First-principles data

With rev-vdW-DF2, we obtain for VWCN [P3m1] (ε = +1.6% along [11-20], all other strain components zero) a N(E) within ~0.2 eV of EF of 0.227 states/eV per atom and a mean magnitude of the group velocity on the Fermi surface of 2.644 10⁵ m/s.

With r2SCAN+D3(BJ)-ATM, we obtain for Ti4Zn [I4/mmm] (ε_biax = +2.4% in the (100) plane, all other strains zero) a N(E) within ~0.2 eV of EF of 1.238 states/eV per atom, a strain energy per atom of 15.49 meV atom⁻¹ and a mean biaxial stress (tension positive) of 6.054 GPa.

Calculations on NbNiCuAl [F-43m] (on the lattice of ZrNiCuAl) with SCAN yield a N(E) within ~0.2 eV of EF of 0.529 states/eV per atom, a mean magnitude of the group velocity on the Fermi surface of 3.882 10⁵ m/s and a largest local magnetic moment (spin contribution) of 0.000 μB.

Calculations on ScRhAu2 [I4/mmm] with r2SCAN-L yield a N(E) within ~0.2 eV of EF of 0.382 states/eV per atom and a mean magnitude of the group velocity on the Fermi surface of 3.982 10⁵ m/s.

With PBEsol+D3(BJ), we obtain for Sr2MgAlIn2 [Cm] (+1.5% uniaxial deformation along [010]) a N(E) within ~0.2 eV of EF of 0.437 states/eV per atom.

With DFT (PBEsol), we obtain for Rh2PtNiAl4 [R-3m] (+1.5% shear strain between [1-100] and [0001]) a N(E) within ~0.2 eV of EF of 0.572 states/eV per atom, a strain energy per atom of 0.092 meV atom⁻¹ and a shearing stress of 0.170 GPa.

With DFT (r2SCAN), we obtain for Mg2GaGe [Amm2] a N(E) within ~0.2 eV of EF of 0.163 states/eV per atom, a mean magnitude of the group velocity on the Fermi surface of 9.908 10⁵ m/s, a polarization-averaged intraband plasma energy of 4.748 eV and a ⟨ρλ⟩ (orientational average) of 23.68 10⁻¹⁶ Ω m².

Calculations on MgCdPd3Si [R3m] (-1.6% uniaxial deformation along [1-100]) with r2SCAN+rVV10 yield a N(E) within ~0.2 eV of EF of 0.198 states/eV per atom.